Calculated properties

Formula & Space group & Case & Theory & Remark & Result \\
\hline
intermetallic SrCa5Pt3Li3 & Cm & - & HSE06 hybrid DFT & - & density of electronic states g(E) within roughly 0.4 eV on either side of the Fermi level 0.464 states/eV per atom; mixing enthalpy with respect to R3m Sr2PtLi and R3m Ca2PtLi 0.797 meV atom⁻¹ \\
intermetallic Ca2Zn7In & C222 & copper-on-zinc substitution (site 3 of 5), 1 in 21 & DFT (PBEsol) & - & density of electronic states g(E) within roughly 0.4 eV on either side of the Fermi level 0.443 states/eV per atom \\
intermetallic FeIr6Pt & P4/mmm & silver-on-iridium substitution (next to 2 Fe, 8 Ir and 2 Pt), 1 in 24 & r2SCAN meta-GGA & - & density of electronic states g(E) within roughly 0.4 eV on either side of the Fermi level 0.998 states/eV per atom; spin polarization P close to the Fermi level 14.60 %; total spin moment per cell 12.61 μB; maximum local spin moment 3.273 μB \\
intermetallic PdNi2AuIn6 & Pm & - & vdW-DF-cx & - & density of electronic states g(E) within roughly 0.4 eV on either side of the Fermi level 0.287 states/eV per atom \\
platinum germanide Pt2Ge & P31m & rhodium-on-germanium substitution (site 1 of 2), 1 in 9 & HSE06 hybrid DFT & - & density of electronic states g(E) within roughly 0.4 eV on either side of the Fermi level 0.350 states/eV per atom \\
intermetallic Sc3Ru2Ni & P4/mmm & iron-on-nickel substitution, 1 in 4 & r2SCAN meta-GGA & - & density of electronic states g(E) within roughly 0.4 eV on either side of the Fermi level 0.482 states/eV per atom; spin polarization P close to the Fermi level -7.50 %; total spin moment per cell 2.5 μB; maximum local spin moment 2.857 μB \\
Ta2Mo3S5Se5 & P1 & - & r2SCAN+rVV10 & - & density of electronic states g(E) within roughly 0.4 eV on either side of the Fermi level 0.365 states/eV per atom \\
Al6Ga2N7P & P3m1 & neutral aluminum-site vacancy (site 5 of 6), 48-atom cell & r2SCAN+SOC & - & density of electronic states g(E) within roughly 0.4 eV on either side of the Fermi level 0.070 states/eV per atom \\
zirconium disilicide & P21/m & - & HISS & - & density of electronic states g(E) within roughly 0.4 eV on either side of the Fermi level 0.223 states/eV per atom \\
vanadium selenide V5Se4 & I4/m & silicon-on-vanadium substitution (12-fold site), 1 in 15 & DFT (PBEsol) & - & density of electronic states g(E) within roughly 0.4 eV on either side of the Fermi level 0.851 states/eV per atom \\
In2AlTe4 & I-42m & Bi substituting for In, 1 in 8 & DFT (PBEsol) & - & density of electronic states g(E) within roughly 0.4 eV on either side of the Fermi level 0.240 states/eV per atom \\
intermetallic UPdGa & P-62m & zinc-on-palladium substitution (next to 6 Ga and 3 U), 16.7% Zn & DFT-LDA & - & density of electronic states g(E) within roughly 0.4 eV on either side of the Fermi level 2.025 states/eV per atom; spin polarization P close to the Fermi level 66.86 %; total spin moment per cell 13.28 μB; maximum local spin moment 1.941 μB \\
CoCu5Sn6 & R-3 & Mn substituting for Cu (site 1 of 3), 1 in 20 & HSE06 hybrid DFT & doubtful: the cell isn't fully relaxed & density of electronic states g(E) within roughly 0.4 eV on either side of the Fermi level 0.308 states/eV per atom; spin polarization P close to the Fermi level -6.23 %; total spin moment per cell 10.6 μB; maximum local spin moment 4.073 μB \\
2H-NbS2 & P63/mmc & Zn substituting for Nb, 1 in 8 & r2SCAN+D3(BJ) & doubtful: the cells may differ in a second way, such as a distortion that only some of them made, so their differences needn't come from the stated change & density of electronic states g(E) within roughly 0.4 eV on either side of the Fermi level 0.558 states/eV per atom \\
ruthenium tungsten oxide RuWO5 & Pmma & neutral oxygen-site vacancy (next to 2 O, 1 Ru and 2 W), 28-atom cell & MGGAC & - & density of electronic states g(E) within roughly 0.4 eV on either side of the Fermi level 0.214 states/eV per atom \\
Pt7Ni5 & P2/m & neutral Ni-on-Pt antisite (next to 7 Ni and 5 Pt), 24-atom cell & DFT (PBEsol) & doubtful: it relaxed to a cell whose proportions differ from the given one's by over 8% & density of electronic states g(E) within roughly 0.4 eV on either side of the Fermi level 1.506 states/eV per atom; spin polarization P close to the Fermi level -38.89 %; total spin moment per cell 11.12 μB; maximum local spin moment 0.791 μB \\
Zr2MoWSi2 & C2/m & - & AM05 & - & density of electronic states g(E) within roughly 0.4 eV on either side of the Fermi level 0.520 states/eV per atom \\
Zr3S3Se2Te & P3m1 & P substituting for Se (site 2 of 2), 12.5% P & r2SCAN+SOC & - & density of electronic states g(E) within roughly 0.4 eV on either side of the Fermi level 0.137 states/eV per atom \\
scandium platinum sulfide Sc6PtS2 & P-62m & - & r2SCAN meta-GGA & - & density of electronic states g(E) within roughly 0.4 eV on either side of the Fermi level 0.975 states/eV per atom; Hill-averaged shear modulus GH 23.84 GPa; E_VRH 65.65 GPa; stiffness matrix element C11 111.0 GPa; stiffness matrix element C12 99.61 GPa; stiffness matrix element C13 62.51 GPa \\
magnesium molybdenum silicide MgMo2Si2 & P4/mbm & tungsten-on-molybdenum substitution, 1 in 12 & r2SCAN meta-GGA & - & density of electronic states g(E) within roughly 0.4 eV on either side of the Fermi level 0.190 states/eV per atom \\
niobium subcarbide & Pnma & - & r2SCAN+SOC & - & density of electronic states g(E) within roughly 0.4 eV on either side of the Fermi level 0.364 states/eV per atom \\
BaScP & P4/nmm & neutral Sc vacancy, 24-atom cell & DFT (PBEsol) & - & density of electronic states g(E) within roughly 0.4 eV on either side of the Fermi level 1.028 states/eV per atom \\
cobalt monosilicide & C2/m & - & DFT (PBEsol) & - & density of electronic states g(E) within roughly 0.4 eV on either side of the Fermi level 0.563 states/eV per atom \\
intermetallic Ba2Cd & I4/mmm & tin-on-cadmium substitution, 1 in 9 & r2SCAN+D3(BJ)-ATM & - & density of electronic states g(E) within roughly 0.4 eV on either side of the Fermi level 0.923 states/eV per atom \\
NiSi & Pmmn & - & r2SCAN meta-GGA & - & density of electronic states g(E) within roughly 0.4 eV on either side of the Fermi level 0.263 states/eV per atom \\
ruthenium platinum nickel germanide RuPt4NiGe4 & Amm2 & - & vdW-DF2 & - & density of electronic states g(E) within roughly 0.4 eV on either side of the Fermi level 0.484 states/eV per atom \\
intermetallic Ti2Nb5Mo & I4/mmm & tantalum-on-niobium substitution (8-fold site), 10% Ta & r2SCAN+SOC & - & density of electronic states g(E) within roughly 0.4 eV on either side of the Fermi level 1.395 states/eV per atom \\
iron palladium nickel nitride FePdNi2N & P4/mmm & - & HSE06 hybrid DFT & - & density of electronic states g(E) within roughly 0.4 eV on either side of the Fermi level 0.228 states/eV per atom; spin polarization P close to the Fermi level -74.37 %; maximum local spin moment 3.152 μB \\
intermetallic ScRhCu2 & P4/mmm & neutral rhodium antisite on the copper site, 32-atom cell & DFT (PBEsol) & - & density of electronic states g(E) within roughly 0.4 eV on either side of the Fermi level 0.186 states/eV per atom \\
B5CMo10 & F222 & far pair & DFT-LDA & - & density of electronic states g(E) within roughly 0.4 eV on either side of the Fermi level 0.550 states/eV per atom \\
niobium molybdenum vanadium sulfide Nb2MoVS8 & Imm2 & bismuth-on-sulfur substitution (site 1 of 4), 1 in 16 & r2SCAN+D3(BJ)-ATM & - & density of electronic states g(E) within roughly 0.4 eV on either side of the Fermi level 0.598 states/eV per atom \\
dicalcium cuprate & Immm & lanthanum-on-calcium substitution, 1 in 10 & HISS & doubtful: this method may have relaxed the cell to another structure than the given one & density of electronic states g(E) within roughly 0.4 eV on either side of the Fermi level 0.101 states/eV per atom \\